{"compound": "L12 HfAl3", "space_group": "Pm-3m", "system": "interstitial Cl", "method": "DFT (r2SCAN)", "binding energy for single-Cl insertion [eV]": -3.78, "effective volume of one added chlorine atom [Å^3]": 27.9, "change in total magnetic moment of the cell on adding one Cl atom [μB]": 0.00}
{"compound": "Y₃AlN", "space_group": "No. 221", "system": "Cl interstitial defect", "method": "DFT (r2SCAN)", "binding energy for single-Cl insertion [eV]": 0.37, "effective volume of one added chlorine atom [Å^3]": 16.2, "change in total magnetic moment of the cell on adding one Cl atom [μB]": 0.00}
{"compound": "ordered W₀.₈₇₅Mo₀.₁₂₅", "space_group": "No. 229", "system": "Cl interstitial defect", "method": "DFT (r2SCAN)", "binding energy for single-Cl insertion [eV]": -7.77, "effective volume of one added chlorine atom [Å^3]": 19.5, "change in total magnetic moment of the cell on adding one Cl atom [μB]": 0.00}
{"compound": "Y₄CoGa₁₂", "space_group": "No. 229", "system": "Cl interstitial defect", "method": "DFT (r2SCAN)", "remark": "with the framework broken", "binding energy for single-Cl insertion [eV]": -1.03}
{"compound": "HfTa2C2", "space_group": "Immm", "system": "interstitial Cl", "method": "DFT (r2SCAN)", "binding energy for single-Cl insertion [eV]": -0.47, "effective volume of one added chlorine atom [Å^3]": 11.4, "change in total magnetic moment of the cell on adding one Cl atom [μB]": 0.00}
{"compound": "ordered CdSe₀.₂₅S₀.₇₅", "space_group": "No. 31", "system": "Cl interstitial defect", "method": "r²SCAN+rVV10", "remark": "with the framework broken", "binding energy for single-Cl insertion [eV]": -0.73}
{"compound": "L12 TiAl3", "space_group": "Pm-3m", "system": "interstitial Cl", "method": "DFT (r2SCAN)", "binding energy for single-Cl insertion [eV]": -4.20, "effective volume of one added chlorine atom [Å^3]": 29.8, "change in total magnetic moment of the cell on adding one Cl atom [μB]": 0.00}
{"compound": "MgHg₂Cd₂Te₅", "space_group": "No. 119", "system": "Cl interstitial defect", "method": "r²SCAN+rVV10", "remark": "may include the filling of a band", "binding energy for single-Cl insertion [eV]": 0.28}
{"compound": "Ir2Ge5", "space_group": "C2/c", "system": "interstitial Cl", "method": "DFT (r2SCAN)", "remark": "with the framework broken", "binding energy for single-Cl insertion [eV]": -1.27}
{"compound": "Gd₂W₄O₁₅", "space_group": "No. 14", "system": "Cl interstitial defect", "method": "DFT (r2SCAN)", "binding energy for single-Cl insertion [eV]": -1.13, "effective volume of one added chlorine atom [Å^3]": 0.3, "change in total magnetic moment of the cell on adding one Cl atom [μB]": 1}
{"compound": "Mo₅B₃", "space_group": "No. 140", "system": "Cl interstitial defect", "method": "DFT (r2SCAN)", "binding energy for single-Cl insertion [eV]": -6.83, "effective volume of one added chlorine atom [Å^3]": 19.0, "change in total magnetic moment of the cell on adding one Cl atom [μB]": 0.00}
{"compound": "Pt₁₃B₂", "space_group": "No. 2", "system": "Cl interstitial defect", "method": "DFT (r2SCAN)", "remark": "for that concentration alone, with the framework broken", "binding energy for single-Cl insertion [eV]": -2.64}
{"compound": "Zr₄SiN₂", "space_group": "No. 63", "system": "Cl interstitial defect", "method": "DFT (r2SCAN)", "remark": "with the framework broken", "binding energy for single-Cl insertion [eV]": -2.47}
{"compound": "Gd2WO6", "space_group": "P212121", "system": "interstitial Cl", "method": "DFT (r2SCAN)", "binding energy for single-Cl insertion [eV]": -2.06, "effective volume of one added chlorine atom [Å^3]": 12.5, "change in total magnetic moment of the cell on adding one Cl atom [μB]": 1}
{"compound": "Ba2Sc2O5", "space_group": "Pbam", "system": "interstitial Cl", "method": "DFT (r2SCAN)", "remark": "with one O atom pushed out of its site, may include the filling of a band, with the framework broken", "binding energy for single-Cl insertion [eV]": -0.39}
{"compound": "Ta₄GaC₃", "space_group": "No. 194", "system": "Cl interstitial defect", "method": "DFT (r2SCAN)", "binding energy for single-Cl insertion [eV]": -2.14, "effective volume of one added chlorine atom [Å^3]": 16.8, "change in total magnetic moment of the cell on adding one Cl atom [μB]": 0.00}